1. Mg2TiO4 [P-3m1]: SCAN (remark: doubtful) effective mass of electrons 3.91 mₑ
2. monoclinic C38H22 [P2_1/c]: TASK (remark: doubtful: the result may have an error that comes from the set-up or the analysis) effective mass of electrons 3.80 mₑ
3. orthorhombic silver thiophosphate [Pmn2_1], -3.6% uniaxial strain along [010], other dimensions held: PBEsol+D3 effective mass of electrons 0.25 mₑ
4. trigonal AlInPSb [P3m1]: r²SCAN effective mass of electrons 0.10 mₑ
5. trigonal ZnCd2Mg3Te6 [P3m1]: PBEsol effective mass of electrons 0.12 mₑ
6. C7H7NO2S4 [P21/c], at 1 GPa: rVV10 (remark: doubtful) effective mass of electrons 3.33 mₑ
7. tetragonal Sc2CdO4 [P-42m]: rSCAN effective mass of electrons 0.48 mₑ
8. beta-cristobalite silica [I-42d]: PBEsol effective mass of electrons 0.55 mₑ; vs expt.: SiO2 (amorphous): electron mass 0.5 m_e (film, tunnelling effective mass, thermally grown thin oxide, Fowler-Nordheim tunnelling)